First-principles data

| Compound | Symmetry | Theory | γ [mJ/(mol K²)] |
|---|---|---|---|
| BaPt2 | Fd-3m | PBEsol with the coupling to phonons | 4.80 |
| InPb | I41/amd | PBEsol with the coupling to phonons | 5.00 |
| Ac2BiPo | R-3m, rhombohedral | PBEsol with the coupling to phonons | 5.35 |
| Zr2Cu | I4/mcm, tetragonal | PBEsol with the coupling to phonons | 29.18 |
| LiCaAuSn | F-43m | PBEsol with the coupling to phonons | 1.48 |
| Li3MgSi2 | R3m, rhombohedral | PBEsol with the coupling to phonons | 3.65 |
| palladium diselenide | Pnnm, orthorhombic | PBEsol with the coupling to phonons | 7.72 |
| LuPd2CdSb2 | P-4m2 | PBEsol with the coupling to phonons | 5.88 |
| ZrAu2Zn | P4/mmm, tetragonal | PBEsol with the coupling to phonons | 8.06 |
| TaSiP | P4/nmm, tetragonal | PBEsol with the coupling to phonons | 1.94 |
| ScPd5Be2 | I4/mmm | PBEsol with the coupling to phonons | 7.00 |
| SrTl3 | P63/mmc | PBEsol with the coupling to phonons | 10.11 |